HSE06 ΔSCF on r²SCAN+rVV10 geometries gives a Cl atom (bonded to Mo; one of 2 alike) of intact adsorbed MoO2Cl2 on Si(100)-(2×1), with one OH and one H on each dimer, and every OH on the same side of the row (coverage 0.85 per nm²) (remark: not checked against measurements; at best metastable, as a reacted form is lower; less sure, as electrons probably drifted into a level that the hole pulls down) a Cl 2p3/2 core-electron binding energy shift (ΔCEBE) relative to Cl bound to Mo in an isolated MoO2Cl2 molecule of -2.78 eV.
r²SCAN+rVV10 predicts that a surface Ru atom (bonded to 9 Ru, and to F of the adsorbate; 1.2 Å below the adsorbate-free surface's top heavy atom; one of 2 alike) beside reacted F2 (split into 2 × F (on Ru)) on Ru(0001), with a quarter layer of O in hcp hollows (2×2) (coverage 0.99 per nm²) (remark: other products may be lower) has a smallest bond length d(Ru–Ru) of 2.57 Å, a largest bond length d(Ru–Ru) of 2.72 Å and a surface–adsorbate Ru–F bond length of 1.92 Å.
transition-state theory on HSE06-D3(BJ)//r²SCAN+rVV10 predicts that the reaction [C2H3O2]* + Ru(dmbd)(CO)3 → [C2H3O2]Ru(dmbd)(CO)2* + CO (Ru(dmbd)(CO)3 = tricarbonyl(2,3-dimethylbutadiene)ruthenium) at a full inhibitor layer of acetic acid (bound by AcOH + OH* → C2H3O2* + H2O; 0.7 per nm²) on methylated amorphous SiO2 as a model for SiOCH, with 2.8 Si–CH3 nm⁻² and 1.4 OH nm⁻² (A = 1.45 nm², P = 10 Pa) (remark: not checked against measurements; from a constrained structure, not a true saddle; one patch of a glass that a learned potential made; the slab may have a lower form; with estimated vibrations) has a log10 of the net rate per site in s⁻¹ at 150 °C, ignoring competing reactions of -18.6, a log10 of the net rate per site in s⁻¹ at 250 °C, ignoring competing reactions of -15.6 and a log10 of the net rate per site in s⁻¹ at 350 °C, ignoring competing reactions of -13.5.
DFT-r2SCAN gives an O atom (bonded to 2 Ga and 1 Zn; 2.82 Å from the defect) at an O vacancy holding one H (charge -1; as H on metal; the missing O was bonded to 1 In, 1 Ga and 1 Zn; nearest metals Ga at 1.8 Å, Zn at 1.9 Å, In at 2.6 Å, Ga at 2.8 Å and Ga at 3.4 Å) in low-density non-crystalline InGaZnO4 (mass density 5.53 g/cm³) (remark: such values missed their lab check; a learned potential made the glass; metals trap two of the electrons, and in HSE06 such forms are almost never as stable as charge +1) a nuclear quadrupole coupling constant C_Q of ¹⁷O of 5.60 MHz and an electric-field-gradient (EFG) asymmetry η of 0.38.
transition-state theory on ωB97M-V//PBE0-D3(BJ) predicts that the gas-phase reaction SiHMe(OEt)2 → Si(OEt)2 + CH4 (remark: not checked against measurements) has a log10 of the high-pressure-limit rate constant in s⁻¹ at 200 °C of -26.6, a log10 of the high-pressure-limit rate constant in s⁻¹ at 300 °C of -19.6 and a log10 of the high-pressure-limit rate constant in s⁻¹ at 400 °C of -14.7.
DFT-HSE06 gives C on O's site next to N on O's site in monoclinic HfO2 (space group P21/c) (charge 0, spin 1/2, on the O site with 4 Hf at a mean 2.20 Å and the O site with 3 Hf at a mean 2.08 Å, about C1 symmetry, nucleus: Hf with 6 O at 2.07 to 2.19 Å and 1 N at 2.35 Å, 2.99 Å from the atom with the most spin) (remark: this charge is never the stable one) a spin-up minus spin-down electron count in the atom's Voronoi cell of 0.027 electrons, a s-projected spin magnetization within the atom's PAW sphere of 0.001 electrons, a N_p↑ − N_p↓ in the atom's PAW sphere of 0.002 electrons and an integrated d spin density inside the atomic PAW sphere of 0.019 electrons.
r²SCAN+rVV10 gives 2,2,6,6-tetramethyl-3,5-heptanedione (enol) adsorbed on amorphous Al2O3 with 7.2 OH per nm² (coverage 0.45 per nm², intact) (remark: one small patch, and a learned potential made the glass; the surface is metastable, as it has a lower form) a deformation energy of the substrate of 0.77 eV, an E_def(adsorbate) of 0.42 eV, an interaction energy between the deformed adsorbate and the deformed surface of -2.67 eV and a nonlocal correlation contribution to the adsorption energy (dispersion) of -0.64 eV.